DFT (r2SCAN) gives a Ga atom (bonded to 5 O and 1 H; to 5 O without the defect; 1.86 Å from the defect) at interstitial H (charge -1; as H on metal; nearest metals Zn at 1.7 Å, Ga at 1.9 Å, In at 3.0 Å, In at 3.3 Å and Zn at 3.4 Å) in amorphous InGaZnO4 (remark: not checked against measurements; a learned potential made the glass; usually not the lowest form at this charge; without the cell's charged background, about 0.2 eV higher per unit of positive charge; with the core hole its sign may differ) a Ga 1s XPS binding energy shift (initial-state approximation) referenced to the mean of all Ga sites in the defect-free film of 0.16 eV and an initial-state Ga 1s core-level shift (CLS) from the same atom's binding energy in the pristine structure of -0.16 eV.
DFT (r2SCAN) predicts that a Ga atom (bonded to 4 O; 3.46 Å from the defect) at interstitial H (charge -1; as H on metal; nearest metals Zn at 1.5 Å, Ga at 2.1 Å, In at 2.6 Å, In at 3.2 Å and Ga at 3.5 Å) in amorphous multicomponent oxide with In, Ga and Zn cations in a mole ratio of 2:1:1 (remark: not checked against measurements; a learned potential made the glass; usually not the lowest form at this charge; without the cell's charged background, about 0.2 eV higher per unit of positive charge; with the core hole its sign may differ) has a Ga 1s XPS binding energy shift (initial-state approximation) referenced to the mean of all Ga sites in the defect-free film of 0.07 eV and an initial-state Ga 1s core-level shift (CLS) from the same atom's binding energy in the pristine structure of -0.02 eV.